{"formula": "Ge₃SeTe₂", "sg": "Pmmn, No. 59", "xc": "r2SCAN", "direction-averaged hole mass m_h (harmonic mean) [m_e]": 0.118}
{"formula": "SrAu₂Se₂ (strontium gold selenide)", "sg": "C2/c, No. 15", "xc": "mTASK", "direction-averaged hole mass m_h (harmonic mean) [m_e]": 0.955}
{"formula": "BiSbSe3", "sg": "P21/m", "xc": "AM05", "remark": "doubtful", "direction-averaged hole mass m_h (harmonic mean) [m_e]": 1.163}
{"formula": "MgZn₇O₈ (magnesium zinc oxide)", "sg": "Cm, No. 8", "case": "+1.6% (100) biaxial strain, out-of-plane dimension fixed", "xc": "PBEsol", "direction-averaged hole mass m_h (harmonic mean) [m_e]": 0.513, "E(ε) − E(0) [meV per atom]": 5.310, "average of the two in-plane principal stresses (tension taken as positive) [GPa]": 4.657}
{"formula": "NaBrF", "sg": "I4/mmm", "case": "on the lattice of NaClF", "xc": "SCAN", "direction-averaged hole mass m_h (harmonic mean) [m_e]": 1.000}
{"formula": "NbVO5", "sg": "Cc", "case": "+1% uniaxial strain along [010]", "xc": "r2SCAN", "direction-averaged hole mass m_h (harmonic mean) [m_e]": 2.449, "E(ε) − E(0) [meV per atom]": 0.466, "longitudinal stress in uniaxial tension (+) or compression (−) [GPa]": 1.576}
{"formula": "C₆Cl₄S₄", "sg": "P2₁/c, No. 14", "case": "under uniaxial strain of +2.4% in the [001] direction, other dimensions fixed", "xc": "rVV10", "direction-averaged hole mass m_h (harmonic mean) [m_e]": 2.848, "E(ε) − E(0) [meV per atom]": 0.539, "longitudinal stress in uniaxial tension (+) or compression (−) [GPa]": 0.386}
{"formula": "Mg₃HgTeSe₃", "sg": "Imm2, No. 44", "xc": "PBEsol", "direction-averaged hole mass m_h (harmonic mean) [m_e]": 0.298, "relative energy E_rel (reference: R3m ordering) [meV per atom]": 2.757}
{"formula": "CaBiSe2Br", "sg": "C2/m", "case": "-0.75% biaxial strain in the (001) plane", "xc": "r2SCAN", "direction-averaged hole mass m_h (harmonic mean) [m_e]": 1.758, "E(ε) − E(0) [meV per atom]": 0.793, "average of the two in-plane principal stresses (tension taken as positive) [GPa]": -0.509}
{"formula": "copper(II) niobate", "sg": "C2/m, No. 12", "xc": "LDA+U", "remark": "not the ground state; doubtful", "direction-averaged hole mass m_h (harmonic mean) [m_e]": 1.706}
{"formula": "C2H16B9N", "sg": "P21", "xc": "r²SCAN-L", "direction-averaged hole mass m_h (harmonic mean) [m_e]": 3.458}
{"formula": "Sr2Ca2Sb2Se", "sg": "I4/mmm", "xc": "rSCAN", "direction-averaged hole mass m_h (harmonic mean) [m_e]": 0.364}
{"formula": "Pb2Y2ZnW2O12", "sg": "R-3", "case": "+0.5% biaxial strain in the (0001) plane", "xc": "r2SCAN", "direction-averaged hole mass m_h (harmonic mean) [m_e]": 0.986, "E(ε) − E(0) [meV per atom]": 0.512, "average of the two in-plane principal stresses (tension taken as positive) [GPa]": 1.477}
{"formula": "Na-Li-Ca-Bi compound Na₂Li₂CaBi₂", "sg": "R-3m, No. 166", "xc": "LDA (VWN)", "direction-averaged hole mass m_h (harmonic mean) [m_e]": 0.103}
{"formula": "C₄H₆O₂", "sg": "Fdd2, No. 43", "case": "8 GPa", "xc": "optPBE-vdW", "remark": "doubtful", "direction-averaged hole mass m_h (harmonic mean) [m_e]": 1.686}
{"formula": "Au3TaS3Te", "sg": "R3m", "xc": "r2SCAN", "direction-averaged hole mass m_h (harmonic mean) [m_e]": 0.492, "isotropic shear modulus μ (Hill approximation) [GPa]": 17.94, "aggregate Young's modulus Y (VRH) [GPa]": 46.00, "elastic constant C11 [GPa]": 62.59, "elastic constant C12 [GPa]": 22.61}
{"formula": "MgHgGe₂P₄", "sg": "I-4, No. 82", "case": "uniaxial strain ε = +2.4% along [001]", "xc": "r2SCAN", "direction-averaged hole mass m_h (harmonic mean) [m_e]": 0.228, "median optical transition energy [eV]": 3.916, "E(ε) − E(0) [meV per atom]": 2.334, "longitudinal stress in uniaxial tension (+) or compression (−) [GPa]": 1.487}
{"formula": "HgZn5S4Te2", "sg": "R3", "xc": "PBEsol", "direction-averaged hole mass m_h (harmonic mean) [m_e]": 0.260, "isotropic shear modulus μ (Hill approximation) [GPa]": 26.48, "aggregate Young's modulus Y (VRH) [GPa]": 69.77, "elastic constant C11 [GPa]": 101.4, "elastic constant C12 [GPa]": 48.17}
{"formula": "silicon(IV) oxide", "sg": "P2₁2₁2₁, No. 19", "case": "+2% (010) biaxial strain, out-of-plane dimension fixed", "xc": "PBEsol", "direction-averaged hole mass m_h (harmonic mean) [m_e]": 1.678, "E(ε) − E(0) [meV per atom]": 0.806, "average of the two in-plane principal stresses (tension taken as positive) [GPa]": 0.780}
{"formula": "Yb2H3Br", "sg": "P-3m1", "xc": "PBEsol", "remark": "4f levels left out", "direction-averaged hole mass m_h (harmonic mean) [m_e]": 0.184}
{"formula": "ScInN₂ (scandium indium nitride)", "sg": "Cm, No. 8", "xc": "PBEsol", "remark": "doubtful", "direction-averaged hole mass m_h (harmonic mean) [m_e]": 0.501}
{"formula": "magnesium carbodiimide", "sg": "P6₃/mmc, No. 194", "xc": "LAK", "direction-averaged hole mass m_h (harmonic mean) [m_e]": 1.282}
{"formula": "Na₂HgSiSSe₃", "sg": "Cm, No. 8", "xc": "r²SCAN+D3(BJ)", "direction-averaged hole mass m_h (harmonic mean) [m_e]": 0.968}
{"formula": "BeCd₂SSe₂", "sg": "Cm, No. 8", "xc": "TASK", "direction-averaged hole mass m_h (harmonic mean) [m_e]": 0.445}